DFT results

With DFT-PBEsol, we obtain for Ba$_2$SrTlO (#123) a density of states N(E) averaged over approximately E$_F$ ± 0.2 eV of 0.678 states/eV per atom, a VRH shear modulus G of 21.47 GPa, a VRH-averaged elastic modulus E of 54.05 GPa, an elastic modulus C$_{11}$ of 61.80 GPa, an elastic modulus C$_{12}$ of 15.32 GPa and an elastic modulus C$_{13}$ of 30.13 GPa.

With DFT-PBEsol, we obtain for Mn$_2$Hg$_2$SeTe$_3$ (#8) (remark: doubtful: it relaxed to a cell whose proportions differ from the given one's by over 8%) a density of states N(E) averaged over approximately E$_F$ ± 0.2 eV of 0.189 states/eV per atom, a spin polarization near E$_F$ of -25.72 % and a maximum spin magnetic moment on a single atom of 4.207 Bohr magnetons.

Calculations on 1T-TiSe2 (P-3m1) (at 4 GPa, started as octahedral (1T)) with r²SCAN+rVV10 yield a density of states N(E) averaged over approximately E$_F$ ± 0.2 eV of 0.261 states/eV per atom and a mean Fermi speed of 3.920 10⁵ m/s.

Calculations on InGaNAs (#8) with r²SCAN+D3(BJ) yield a density of states N(E) averaged over approximately E$_F$ ± 0.2 eV of 0.057 states/eV per atom.